Computed values

HSE06@PBE run on Cd2ZnTe3 (space group No. 119), (100) slab, 9.1 Å thick layer finished: electron affinity = 3.61 eV
GGA-PBEsol run on GeSb2Te4, neutral vacancy on the Te sublattice (V_Te) (next to 3 Ge and 3 Sb) in a sheet, 28-atom supercell (remark: doubtful) finished: electron affinity = 4.23 eV
GGA-PBE run on SnPS3, sheet finished: electron affinity = 4.20 eV
PW91 run on SnGe2STe2 (space group No. 8), (010) slab, 8.4 Å thick layer finished: electron affinity = 4.00 eV
HSE06+D3(BJ) run on GaAlSbBi (space group No. 160), (11-20) slab, 4.5 Å thick layer finished: electron affinity = 3.52 eV
GGA-PBEsol run on SnSi5 (space group No. 44), (010) slab, slab thickness 11.9 Å, H-passivated finished: electron affinity = 3.78 eV
GGA-PBE run on Hg2ZnSeTe2 (space group I-4m2), (100) surface, 6.7 Å film finished: electron affinity = 4.28 eV
LDA run on Hg2ZnTe3, (010) film, about 13 Å thick ({110} on the underlying cubic axes), with S for the outermost Te finished: electron affinity = 5.06 eV
GGA-PBEsol run on ordered Ga0.5Al0.5N (space group No. 8), (010) slab, 7.9 Å thick layer finished: electron affinity = 3.57 eV
LDA run on ordered W0.5Mo0.5O3 (space group No. 38), sheet, 1-layer slab (remark: doubtful) finished: electron affinity = 8.88 eV
r²SCAN run on In3PSb2 (space group No. 44), (010) slab, 20.1 Å thick layer finished: electron affinity = 4.20 eV
r2SCAN+rVV10 run on GeBi2Te4 (space group No. 166), sheet, 1-layer slab finished: electron affinity = 4.17 eV